Simulation summary

| formula | space group | system | functional | calculated VBM–CBM gap [eV] |
|---|---|---|---|---|
| BiSbSTe₂ | R3m | +2.4% (0001) biaxial strain | PBE+D3(BJ) | 0.37 |
| W3MoO12 | I4mm | +1% biaxial strain in the (001) plane, other dimensions held | GLLB-SC | 1.77 |
| KLiSe₂ | P6₃/mmc | - | HSE06@PBE | 1.62 |
| Ga₂B₂N₃P | Pmm2 | - | rev-vdW-DF2 | 1.25 |